Calculated properties

compound	symmetry	theory	result
HfTiPt6	P4/mmm	PBEsol, quasi-harmonic to first order	mean linear thermal expansion at 300 K by PBEsol 8.3 10⁻⁶/K; mean linear thermal expansion from 300 to 1000 K by PBEsol 8.6 10⁻⁶/K; mean Grüneisen parameter at 300 K by PBEsol 2.47; thermal pressure coefficient at 300 K by PBEsol 6.47 MPa/K
NdRe₆Si₂	I4/mmm, #139	PBEsol, quasi-harmonic to first order	mean linear thermal expansion at 300 K by PBEsol 5.0 10⁻⁶/K; mean linear thermal expansion from 300 to 1000 K by PBEsol 5.3 10⁻⁶/K; mean Grüneisen parameter at 300 K by PBEsol 1.43
Al₂B₂Mo₂Pd	Cmmm, #65	PBEsol, quasi-harmonic to first order	mean linear thermal expansion at 300 K by PBEsol 8.3 10⁻⁶/K; mean linear thermal expansion from 300 to 1000 K by PBEsol 9.4 10⁻⁶/K; mean Grüneisen parameter at 300 K by PBEsol 1.89; thermal pressure coefficient at 300 K by PBEsol 5.35 MPa/K
Sr2La2Sb3	I213	PBEsol, quasi-harmonic to first order	mean linear thermal expansion at 300 K by PBEsol 13.4 10⁻⁶/K; mean linear thermal expansion from 300 to 1000 K by PBEsol 13.8 10⁻⁶/K; mean Grüneisen parameter at 300 K by PBEsol 1.48; thermal pressure coefficient at 300 K by PBEsol 1.87 MPa/K
BBeNb	I4₁md, #109	PBEsol, quasi-harmonic to first order	mean linear thermal expansion at 300 K by PBEsol 5.4 10⁻⁶/K; mean linear thermal expansion from 300 to 1000 K by PBEsol 7.1 10⁻⁶/K; mean Grüneisen parameter at 300 K by PBEsol 1.40
Ir₂P₂Y	P3̄m1, #164	PBEsol, quasi-harmonic to first order	mean linear thermal expansion at 300 K by PBEsol 7.4 10⁻⁶/K; mean linear thermal expansion from 300 to 1000 K by PBEsol 8.0 10⁻⁶/K; mean Grüneisen parameter at 300 K by PBEsol 1.63; thermal pressure coefficient at 300 K by PBEsol 3.63 MPa/K
B₂C₂Tb	P4/mbm, #127	PBEsol, quasi-harmonic to first order	mean linear thermal expansion at 300 K by PBEsol 6.3 10⁻⁶/K; mean linear thermal expansion from 300 to 1000 K by PBEsol 7.9 10⁻⁶/K; mean Grüneisen parameter at 300 K by PBEsol 1.29; thermal pressure coefficient at 300 K by PBEsol 3.06 MPa/K
Th2Ge	I4/mcm	PBEsol, quasi-harmonic to first order	mean linear thermal expansion at 300 K by PBEsol 7.5 10⁻⁶/K; mean linear thermal expansion from 300 to 1000 K by PBEsol 7.7 10⁻⁶/K; mean Grüneisen parameter at 300 K by PBEsol 1.25